Calculated properties

Mn5Fe7Co2Ge2 in #6
functional: DFT (PBEsol)
calculated bandgap: 0.0 eV

La2Rh3Zn in #194
functional: PET-OMat-S (machine-learned potential)
remark: without LO-TO splitting
highest Γ-point phonon frequency: 224 cm^-1

ScHfP2 in #141, (110) surface plane, 9.2 Å thick film
functional: PET-OMat-S (machine-learned potential)
E_surf: 1.5 J m-2

ordered Sn0.75Si0.25O2 in #21
functional: DFT (PBEsol)
remark: doubtful
direction-averaged hole mass m_h (harmonic mean): 3.053 m₀

La2Zn3Al6 in #157, Hf replacing La (Hf_La), substituted fraction x = 1/6
functional: DFT (PBEsol)
ΔE_sub: 1.8 eV

SrZn2 in #194, (10-10) surface plane, 5.0 Å thick film
functional: r2SCAN meta-GGA
electron work function: 2.4 eV

L21 Co2MnGa
functional: r2SCAN meta-GGA
a-axis lattice constant: 5.679 Å
experiment: a = 5.767 Å (Heusler)

AgMnSnSe4 in #74, neutral Se vacancy (V_Se) (next to 1 Ag, 1 Mn and 2 Sn), supercell of 28 atoms
functional: PBEsol+DMFT
long-time d-shell moment in the paramagnet (maximum over sites): 4.004 μB
largest instantaneous d-shell magnetic moment: 4.109 μB

In4GaP2As3 in C2
functional: DFT (PBEsol)
formation energy: -0.2 eV per atom

ScFeC2 in #129, (100) surface plane, 8.3 Å thick film
functional: DFT (PBEsol)
net spin moment: 0.2 Bohr magnetons per atom

PdCuAl2 in P4/mmm, neutral Cu vacancy, 32-atom cell, from the pure elements
functional: AM05
remark: doubtful: it includes the strain energy of another functional's geometry
formation energy E_f: 0.7 eV

PtPd4Ag4 in I4/mmm
functional: PET-OMAD-S (machine-learned potential)
formation energy: 0.0 eV per atom

lanthanum niobate in #36, (010) surface plane, 14.6 Å thick film
functional: DFT (PBEsol)
E_surf: 0.7 J m-2

Zr3O in P6322, Br substituting for O, 1 in 6
functional: r2SCAN meta-GGA
ΔE_sub: 6.0 eV

Sc4InGeC2 in #187
functional: MACE-MPA-0 (machine-learned potential)
volume per atom: 18 Å³ per atom

MnPt4Ni5 in #83
functional: SevenNet-l3i5 (machine-learned potential)
Voigt–Reuss–Hill shear modulus: 65.24 GPa
E_Hill: 171.3 GPa
C11: 224.8 GPa
C12: 98.33 GPa
C13: 131.4 GPa
C33: 202.6 GPa

La2Pt8P in #8, neutral Pt vacancy (V_Pt) (site 5 of 5), 33-atom simulation cell, with respect to the elemental phases
functional: DFT (PBEsol)
formation energy E_f: 2.1 eV

ordered TiIn0.5Ga0.5 in #123, neutral In vacancy (V_In), supercell of 32 atoms
functional: DFT (PBEsol)
mean density of states in a window of roughly ±0.4 eV centred on E_F: 0.840 states/eV per atom

Ru2CoNi3 in #156, (11-20) surface plane, 6.5 Å thick film
functional: DFT (PBEsol)
E_surf: 2.9 J m-2

Pd7In in #225
functional: optB88-vdW
mean density of states in a window of roughly ±0.4 eV centred on E_F: 1.190 states/eV per atom

scandium polonide in #194
functional: r2SCAN+D3(BJ)
mean density of states in a window of roughly ±0.2 eV centred on E_F: 0.899 states/eV per atom

A15 V3Pd in Pm-3n, Re substituting for V, 1 in 24
functional: SG4
mean density of states in a window of roughly ±0.4 eV centred on E_F: 1.331 states/eV per atom

FeCoNi in #62, (001) surface plane, 3.7 Å thick film
functional: HISS
mean density of states in a window of roughly ±0.2 eV centred on E_F: 0.141 states/eV per atom
spin polarisation of the electronic states near the Fermi level: 39.78 %
largest atomic spin magnetic moment: 3.388 μB

Ir5Rh4 in #139, (100) surface plane, 4.0 Å thick film
functional: HSE06 hybrid DFT
calculated bandgap: 0.0 eV